DFT results

Ca3(PO4)2 (R-3m) by HSE06 hybrid DFT -> calculated least direct gap 7.48 eV
In2Al3BiSb4 (R3m) by HSE06+D3 -> calculated least direct gap 1.04 eV
Rb3NiO2(O2) (C2/m) by r²SCAN+U -> calculated least direct gap 0.32 eV, calculated band gap with spin-orbit coupling 0.26 eV
BeGeS2Cl2 (I-42d) by HSE06 hybrid DFT -> calculated least direct gap 3.79 eV